## Cs$_2$MgFeC$_6$N$_6$ in Fm$\bar{3}$m, B$_{C}$, substituted fraction x = 1/12
r²SCAN results
net spin moment of the cell: 1 μB
largest spin moment on one atom: 0.847 μB